DFT results

r²SCAN predicts that hexagonal AlN (P6122, No. 178) has a net magnetization of 0.00 μB/atom.
r2SCAN+rVV10 gives orthorhombic Ac3GeSe2 (Immm, No. 71) a net magnetization of 0.00 μB/atom.
r²SCAN predicts that monoclinic Bi2Sr2O5 (P21/m, No. 11) has a net magnetization of 0.00 μB/atom.
r²SCAN predicts that hexagonal CrTmS3 (P6322, No. 182) (remark: 4f moments left out) has a net magnetization of 0.00 μB/atom.
r2SCAN+rVV10 predicts that orthorhombic LiSiB6 (Cmce, No. 64) has a net magnetization of 0.00 μB/atom.
r²SCAN gives CaCdHf2O6 (R3) a net magnetization of 0.00 μB/atom.
HSE predicts that tetragonal Nb3TaB4O16 (P-4m2, No. 115) has a net magnetization of 0.00 μB/atom.
r²SCAN gives HfZr5C6 (C2/m) a net magnetization of 0.00 μB/atom.